First-principles data

α-cristobalite SiO2(101) surface with 4.9 single silanol groups per nm², band of the symmetric N-C stretch of CH3 bonded to N (3 modes per cell) at the reacting site after the step O-SiMe3* + Sn(NMe2)4 → O-Sn(NMe2)3* + SiMe3(NMe2) (earlier: SiMe3(NMe2) binds at O-H and loses NMe2 as HNMe2), 1.6 nm² cell | rev-vdW-DF2 (remark: not checked against measurements; the product may have lower forms) | IR intensity per cell with the field normal to the surface: 42 km/mol